First-principles data

At the r2SCAN level, Ta$_{3}$Nb$_{4}$ (I4/mmm, #139) ((001) biaxial strain, ε = -1.6%) shows a computed bandgap energy of 0.0 eV.